DFT results

[r2SCAN ΔSCF] CdTe, vacancy-hydrogen pair (V_Cd–H_i), charge +1, atom: Te with 1 H at 1.67 Å and 3 Cd at 2.90 to 2.92 Å, 1.7 Å from the defect (remark: such values missed their lab check, which had only other elements): Te 3d BE shift vs. pristine crystal = 1.13 eV, Te 3d initial-state CLS vs. defect-free bulk = 0.81 eV, screening contribution to the Te 3d binding-energy shift with respect to the pristine crystal = 0.32 eV